Calculations on a nearest-neighbor Al_Hf–Ga_Hf pair in ZrHfO4 in #7 (polar orthorhombic phase, Hf and Zr in alternate (001) planes, charge -1, spin 1/2, about C1 symmetry, nucleus: O with 1 Al at 2.04 Å, 1 Hf at 2.05 Å, 1 Zr at 2.18 Å and 1 O at 2.23 Å, 2.23 Å from the atom with the most spin) with DD-PBE0 on HSE06 geometries (remark: this charge is never the stable one) yield an a_iso(¹⁷O) of -63.4 MHz, a ¹⁷O anisotropic HFCC A_aniso (A∥ = A_iso + 2A_aniso) of -41.9 MHz, a nuclear quadrupole coupling constant of ¹⁷O of -2.98 MHz and a Voronoi atomic spin population ρ of 0.253 electrons.
With PBEsol on HSE06 geometries, we obtain for a nearest-neighbor C_O–Mg_Hf pair in monoclinic HfO2 (charge 0, spin 1, on the O site with 3 Hf at a mean 2.08 Å, about C1 symmetry, nucleus: O with 4 Hf at 2.10 to 2.28 Å, 2.59 Å from the atom with the most spin) (remark: the ground state is unsure) an a_iso(¹⁷O) of -12.2 MHz, a ¹⁷O anisotropic HFCC A_aniso (A∥ = A_iso + 2A_aniso) of -3.22 MHz, a nuclear quadrupole coupling constant of ¹⁷O of -0.91 MHz and a Voronoi atomic spin population ρ of 0.050 electrons.
With DD-PBE0 on HSE06 geometries, we obtain for a Mo_Zr center in monoclinic ZrO2 (charge -1, spin 3/2, about C1 symmetry, nucleus: O with 3 Zr at 2.13 to 2.26 Å and 1 Mo at 2.22 Å, 2.22 Å from the atom with the most spin) an a_iso(¹⁷O) of -3.58 MHz, a ¹⁷O anisotropic HFCC A_aniso (A∥ = A_iso + 2A_aniso) of 1.34 MHz, a nuclear quadrupole coupling constant of ¹⁷O of -0.85 MHz and a Voronoi atomic spin population ρ of 0.063 electrons.
Calculations on Ga on Al's site next to Hf on Al's site in θ-Al2O3 in C2/m (charge 0, spin 1/2, on the Al site with 4 O at a mean 1.77 Å and the Al site with 6 O at a mean 1.93 Å, about C1 symmetry, nucleus: O with 2 Al at 1.77 to 1.83 Å and 1 Hf at 2.03 Å, 2.03 Å from the atom with the most spin) with PBEsol on HSE06 geometries (remark: this charge is never the stable one) yield an a_iso(¹⁷O) of -27.6 MHz, a ¹⁷O anisotropic HFCC A_aniso (A∥ = A_iso + 2A_aniso) of -6.36 MHz, a nuclear quadrupole coupling constant of ¹⁷O of -1.44 MHz and a Voronoi atomic spin population ρ of 0.063 electrons.